Calculated properties

The reaction P-O + H2S → P-SH + H-O of one molecule with one P-O bond in phosphosilicate glass (PSG) with P:Si = 1:8 (Si$_{32}$P$_4$O$_{74}$ model) (at one 1.58 Å bond picked for a low transition state, with the attacked P bonded to 4 O, and the leaving O to 1 P and 1 Si at an angle of 143° to the bond) was studied in r2SCAN+rVV10 (remark: not checked against measurements; the glass is a bond-switching model), where its reactant complex energy with respect to the isolated molecule and the empty glass equals -0.45 eV. Within r2SCAN on r2SCAN+rVV10 geometries, the reaction Si-O + CH3OH → Si-OCH3 + H-O of one molecule with one Si-O bond in carbon-doped oxide (SiCOH) with one CH3 per Si (amorphous Si$_{22}$C$_{22}$O$_{33}$H$_{66}$ model) (at one 1.64 Å bond picked for a low transition state, with the attacked Si bonded to 3 O and 1 C, and the leaving O to 2 Si at an angle of 127° to the bond) (remark: not checked against measurements; the glass is a bond-switching model) is found to have a reactant complex energy with respect to the isolated molecule and the empty glass of -0.29 eV. Within r2SCAN on r2SCAN+rVV10 geometries, the reaction Si-N + H2 → Si-H + H-N of one molecule with one Si-N bond in Hf$_2$Si$_2$O$_5$N$_2$ in non-crystalline form (at one 1.74 Å bond picked as typical, with the attacked Si bonded to 1 O and 3 N, and the leaving N to 2 Si and 1 Hf at angles of 91° and 138° to the bond) (remark: not checked against measurements; a learned potential made the glass; the search is unsure in glasses with a metal) is found to have a reactant complex energy with respect to the isolated molecule and the empty glass of -0.10 eV. Within r2SCAN+rVV10, the reaction Ti-O + CH3OH → Ti-OCH3 + H-O of one molecule with one Ti-O bond in amorphous TiO2 (at one 1.84 Å bond picked for a low transition state, with the attacked Ti bonded to 6 O, and the leaving O to 2 Ti at an angle of 101° to the bond) (remark: not checked against measurements; a learned potential made the glass; other bonds change too; the search is unsure in glasses with a metal; includes a lasting rearrangement of the glass) is found to have a reactant complex energy with respect to the isolated molecule and the empty glass of -0.11 eV. The reaction Si-O + HBr → Si-Br + H-O of one molecule with one Si-O bond in Si$_{36}$O$_{75}$H$_6$ model of amorphous SiO$_2$ with a 1:6 OH-to-Si ratio (at one 1.61 Å bond picked as typical, with the attacked Si bonded to 4 O, and the leaving O to 2 Si at an angle of 170° to the bond) was studied in rev-vdW-DF2 on r2SCAN+rVV10 geometries (remark: not checked against measurements; the glass is a bond-switching model), where its reactant complex energy with respect to the isolated molecule and the empty glass equals -0.13 eV. The reaction Si-CH3 + CH3OH → Si-OCH3 + CH4 of one molecule with one Si-CH3 bond in porous low-k organosilicate glass (SiCOH) with two methyl groups per three Si atoms (simulated as Si$_{27}$C$_{18}$O$_{45}$H$_{54}$) (at one 1.84 Å bond picked as typical, with the attacked Si bonded to 3 O and 1 C, and the leaving C to 3 H and 1 Si at angles of 111°, 111° and 111° to the bond) was studied in PBE0-D3(BJ) on r2SCAN+rVV10 geometries (remark: not checked against measurements; the glass is a bond-switching model), where its reactant complex energy with respect to the isolated molecule and the empty glass equals -0.47 eV. The reaction S-S + HBr → S-Br + H-S of one molecule with one S-S bond in amorphous GeS2 (at one 2.06 Å bond picked for a low transition state, with the attacked S bonded to 1 S and 1 Ge, and the leaving S to 2 S at an angle of 107° to the bond) was studied in r2SCAN+rVV10 (remark: not checked against measurements; a learned potential made the glass), where its reactant complex energy with respect to the isolated molecule and the empty glass equals -0.34 eV. Within r2SCAN+rVV10, the reaction Zn-O + H2 → Zn-H + H-O of one molecule with one Zn-O bond in Zn$_2$SiO$_4$ in non-crystalline form (at one 3.36 Å bond picked for a low transition state, with the attacked Zn bonded to 3 O, and the leaving O to 1 Si and 2 Zn at angles of 65°, 113° and 139° to the bond) (remark: not checked against measurements; a learned potential made the glass; other bonds change too; the search is unsure in glasses with a metal; counted from a lower form of the glass) is found to have a reactant complex energy with respect to the isolated molecule and the empty glass of -0.28 eV. Within rev-vdW-DF2 on r2SCAN+rVV10 geometries, the reaction Si-Si + NH3 → Si-NH2 + H-Si of one molecule with one Si-Si bond in silicon-rich hydrogenated amorphous silicon nitride (SiN:H) with 13% H (modelled as Si52N56H16) (at one 2.6 Å bond picked for a low transition state, with the attacked Si bonded to 2 N and 2 Si, and the leaving Si to 1 N and 3 Si at angles of 109°, 112° and 126° to the bond) (remark: not checked against measurements; the glass is a bond-switching model) is found to have a reactant complex energy with respect to the isolated molecule and the empty glass of -0.53 eV. Within PBE0-D3(BJ) on r2SCAN+rVV10 geometries, the reaction Si-O + H2 → Si-H + H-O of one molecule with one Si-O bond in a-SiOₓ (x = 1.75, Si$_{40}$O$_{70}$ model) (at one 1.63 Å bond picked for a low product, with the attacked Si bonded to 4 O, and the leaving O to 2 Si at an angle of 139° to the bond) (remark: not checked against measurements; the glass is a bond-switching model) is found to have a reactant complex energy with respect to the isolated molecule and the empty glass of -0.13 eV. The reaction As-As + HF → As-F + H-As of one molecule with one As-As bond in amorphous As2Se3 (at one 2.55 Å bond picked for a low transition state, with the attacked As bonded to 2 Se and 1 As, and the leaving As to 2 Se and 1 As at angles of 101° and 103° to the bond) was studied in PBE0-D3(BJ) on r2SCAN+rVV10 geometries (remark: not checked against measurements; a learned potential made the glass), where its reactant complex energy with respect to the isolated molecule and the empty glass equals -0.43 eV. Within rev-vdW-DF2 on r2SCAN+rVV10 geometries, the reaction Si-H + H2S → Si-SH + H2 of one molecule with one Si-H bond in hydrogenated amorphous silicon carbide (SiC:H) with 42% H (modelled as Si40C44H60) (at one 1.49 Å bond picked for a low product, with the attacked Si bonded to 1 H and 3 C, and the leaving H to 1 Si) (remark: not checked against measurements; the glass is a bond-switching model) is found to have a reactant complex energy with respect to the isolated molecule and the empty glass of 0.70 eV. Within PBE0-D3(BJ) on r2SCAN+rVV10 geometries, the reaction Si-O + H2 → Si-H + H-O of one molecule with one Si-O bond in ZrSiO$_4$ in non-crystalline form (at one 1.61 Å bond picked for a low transition state, with the attacked Si bonded to 4 O, and the leaving O to 1 Si and 1 Zr at an angle of 126° to the bond) (remark: not checked against measurements; a learned potential made the glass; the search is unsure in glasses with a metal) is found to have a reactant complex energy with respect to the isolated molecule and the empty glass of -0.06 eV. Within rev-vdW-DF2 on r2SCAN+rVV10 geometries, the reaction Zn-O + H2 → Zn-H + H-O of one molecule with one Zn-O bond in InGaZnO$_4$ in non-crystalline form (at one 2.05 Å bond picked as typical, with the attacked Zn bonded to 5 O, and the leaving O to 2 In and 2 Zn at angles of 94°, 101° and 118° to the bond) (remark: not checked against measurements; a learned potential made the glass; the search is unsure in glasses with a metal) is found to have a reactant complex energy with respect to the isolated molecule and the empty glass of 1.26 eV. The reaction Si-O + NH3 → Si-NH2 + H-O of one molecule with one Si-O bond in HfSiO$_4$ in non-crystalline form (at one 1.6 Å bond picked for a low transition state, with the attacked Si bonded to 4 O, and the leaving O to 2 Si at an angle of 130° to the bond) was studied in PBE0-D3(BJ) on r2SCAN+rVV10 geometries (remark: not checked against measurements; a learned potential made the glass; other bonds change too; the search is unsure in glasses with a metal), where its reactant complex energy with respect to the isolated molecule and the empty glass equals -1.24 eV. Within r2SCAN on r2SCAN+rVV10 geometries, the reaction Si-F + H2S → Si-SH + HF of one molecule with one Si-F bond in fluorosilicate glass (SiOF) with 7 atomic percent fluorine (model composition Si$_{36}$F$_8$O$_{68}$) (at one 1.58 Å bond picked as typical, with the attacked Si bonded to F at 1.58, O at 1.60, O at 1.62 and O at 1.62 Å, and the leaving F to 1 Si) (remark: not checked against measurements; the glass is a bond-switching model) is found to have a reactant complex energy with respect to the isolated molecule and the empty glass of -0.16 eV. Within rev-vdW-DF2 on r2SCAN+rVV10 geometries, the reaction B-O + HBr → B-Br + H-O of one molecule with one B-O bond in borophosphosilicate glass (Si$_{28}$B$_6$P$_4$O$_{75}$, B:P:Si = 3:2:14) (at one 1.38 Å bond picked as typical, with the attacked B bonded to 3 O, and the leaving O to 1 B and 1 P at an angle of 142° to the bond) (remark: not checked against measurements; the glass is a bond-switching model) is found to have a reactant complex energy with respect to the isolated molecule and the empty glass of 0.04 eV. Within r2SCAN+rVV10, the reaction Si-O + HCl → Si-Cl + H-O of one molecule with one Si-O bond in Si$_4$O$_5$N$_2$ in non-crystalline form (at one 1.62 Å bond picked as typical, with the attacked Si bonded to 3 O and 1 N, and the leaving O to 2 Si at an angle of 124° to the bond) (remark: not checked against measurements; a learned potential made the glass) is found to have a reactant complex energy with respect to the isolated molecule and the empty glass of -0.11 eV. Within PBE0-D3(BJ) on r2SCAN+rVV10 geometries, the reaction Ta-N + H2 → Ta-H + H-N of one molecule with one Ta-N bond in Ta$_3$N$_5$ in non-crystalline form (at one 2.2 Å bond picked for a low transition state, with the attacked Ta bonded to 6 N, and the leaving N to 4 Ta at angles of 96°, 98° and 160° to the bond) (remark: not checked against measurements; a learned potential made the glass; the search is unsure in glasses with a metal) is found to have a reactant complex energy with respect to the isolated molecule and the empty glass of 0.26 eV. The reaction La-O + H2 → La-H + H-O of one molecule with one La-O bond in La$_2$Si$_2$O$_7$ in non-crystalline form (at one 2.64 Å bond picked as typical, with the attacked La bonded to 8 O, and the leaving O to 1 Si and 3 La at angles of 94°, 98° and 113° to the bond) was studied in r2SCAN+rVV10 (remark: not checked against measurements; a learned potential made the glass; the search is unsure in glasses with a metal), where its reactant complex energy with respect to the isolated molecule and the empty glass equals 0.04 eV. The reaction Mg-O + H2 → Mg-H + H-O of one molecule with one Mg-O bond in MgSiO$_3$ in non-crystalline form (at one 2.02 Å bond picked for a low product, with the attacked Mg bonded to 5 O, and the leaving O to 1 Si and 2 Mg at angles of 91° and 137° to the bond) was studied in r2SCAN on r2SCAN+rVV10 geometries (remark: not checked against measurements; a learned potential made the glass; other bonds change too; the search is unsure in glasses with a metal; counted from a lower form of the glass), where its reactant complex energy with respect to the isolated molecule and the empty glass equals 0.12 eV. The reaction Nb-O + NH3 → Nb-NH2 + H-O of one molecule with one Nb-O bond in Nb$_2$O$_5$ in non-crystalline form (at one 2.01 Å bond picked as typical, with the attacked Nb bonded to 5 O, and the leaving O to 3 Nb at angles of 105° and 124° to the bond) was studied in rev-vdW-DF2 on r2SCAN+rVV10 geometries (remark: not checked against measurements; a learned potential made the glass; other bonds change too; the search is unsure in glasses with a metal), where its reactant complex energy with respect to the isolated molecule and the empty glass equals 0.06 eV. Within r2SCAN on r2SCAN+rVV10 geometries, the reaction Si-C + CH3OH → Si-OCH3 + H-C of one molecule with one Si-C bond in non-crystalline silicon oxycarbide containing 9 atom % C but no H (simulation cell Si$_{42}$C$_{10}$O$_{64}$) (at one 1.94 Å bond picked for a low transition state, with the attacked Si bonded to 3 O and 1 C, and the leaving C to 4 Si at angles of 106°, 110° and 114° to the bond) (remark: not checked against measurements; the glass is a bond-switching model) is found to have a reactant complex energy with respect to the isolated molecule and the empty glass of -0.35 eV. Within r2SCAN on r2SCAN+rVV10 geometries, the reaction Ge-Se + H2S → Ge-SH + H-Se of one molecule with one Ge-Se bond in GeSe$_2$ in non-crystalline form (at one 2.4 Å bond picked for a low transition state, with the attacked Ge bonded to 4 Se, and the leaving Se to 2 Ge at an angle of 81° to the bond) (remark: not checked against measurements; a learned potential made the glass) is found to have a reactant complex energy with respect to the isolated molecule and the empty glass of -0.14 eV. The reaction Te-O + NH3 → Te-NH2 + H-O of one molecule with one Te-O bond in TeO$_2$ in non-crystalline form (at one 1.99 Å bond picked as typical, with the attacked Te bonded to 4 O, and the leaving O to 2 Te at an angle of 126° to the bond) was studied in r2SCAN on r2SCAN+rVV10 geometries (remark: not checked against measurements; a learned potential made the glass), where its reactant complex energy with respect to the isolated molecule and the empty glass equals 0.03 eV. Within r2SCAN+rVV10, the reaction In-O + NH3 → In-NH2 + H-O of one molecule with one In-O bond in amorphous In2O3 (at one 2.1 Å bond picked for a low transition state, with the attacked In bonded to 5 O, and the leaving O to 4 In at angles of 109°, 122° and 123° to the bond) (remark: not checked against measurements; a learned potential made the glass; other bonds change too; the search is unsure in glasses with a metal; includes a lasting rearrangement of the glass) is found to have a reactant complex energy with respect to the isolated molecule and the empty glass of 0.59 eV. Within r2SCAN+rVV10, the reaction La-O + CH3OH → La-OCH3 + H-O of one molecule with one La-O bond in amorphous LaAlO3 (at one 2.68 Å bond picked as typical, with the attacked La bonded to 6 O, and the leaving O to 1 Al and 3 La at angles of 92°, 100° and 141° to the bond) (remark: not checked against measurements; a learned potential made the glass; other bonds change too; the search is unsure in glasses with a metal) is found to have a reactant complex energy with respect to the isolated molecule and the empty glass of 1.79 eV. Within rev-vdW-DF2 on r2SCAN+rVV10 geometries, the reaction W-O + H2O → W-OH + H-O of one molecule with one W-O bond in WO$_3$ in non-crystalline form (at one 1.94 Å bond picked as typical, with the attacked W bonded to 6 O, and the leaving O to 2 W at an angle of 121° to the bond) (remark: not checked against measurements; a learned potential made the glass; other bonds change too; its cells are open ones, with large voids; the search is unsure in glasses with a metal) is found to have a reactant complex energy with respect to the isolated molecule and the empty glass of -0.79 eV. The reaction Zr-O + CH3OH → Zr-OCH3 + H-O of one molecule with one Zr-O bond in ZrO$_2$ in non-crystalline form (at one 2.18 Å bond picked for a low product, with the attacked Zr bonded to 6 O, and the leaving O to 4 Zr at angles of 100°, 103° and 106° to the bond) was studied in r2SCAN on r2SCAN+rVV10 geometries (remark: not checked against measurements; a learned potential made the glass; other bonds change too; the search is unsure in glasses with a metal), where its reactant complex energy with respect to the isolated molecule and the empty glass equals 0.85 eV. Within rev-vdW-DF2 on r2SCAN+rVV10 geometries, the reaction Si-H + HCl → Si-Cl + H2 of one molecule with one Si-H bond in hydrogenated amorphous silicon, with 10% H (modelled as H12Si108) (at one 1.5 Å bond picked as typical, with the attacked Si bonded to H at 1.50, Si at 2.38, Si at 2.39 and Si at 2.41 Å, and the leaving H to 1 Si) (remark: not checked against measurements; a learned potential made the glass; some cells of the glass have a lower form) is found to have a reactant complex energy with respect to the isolated molecule and the empty glass of 0.78 eV. The reaction Si-O + H2S → Si-SH + H-O of one molecule with one Si-O bond in carbon-bridged OSG (SiCOH) with bridging CH$_2$:O = 1:3 (model Si$_{32}$C$_{16}$O$_{48}$H$_{32}$) (at one 1.63 Å bond picked for a low transition state, with the attacked Si bonded to 3 O and 1 C, and the leaving O to 2 Si at an angle of 138° to the bond) was studied in rev-vdW-DF2 on r2SCAN+rVV10 geometries (remark: not checked against measurements; the glass is a bond-switching model), where its reactant complex energy with respect to the isolated molecule and the empty glass equals -0.45 eV. Within PBE0-D3(BJ) on r2SCAN+rVV10 geometries, the reaction Si-O + H2S → Si-SH + H-O of one molecule with one Si-O bond in Si$_2$N$_2$O in non-crystalline form (at one 1.64 Å bond picked as typical, with the attacked Si bonded to 1 O and 3 N, and the leaving O to 2 Si at an angle of 133° to the bond) (remark: not checked against measurements; a learned potential made the glass; other bonds change too) is found to have a reactant complex energy with respect to the isolated molecule and the empty glass of 1.26 eV.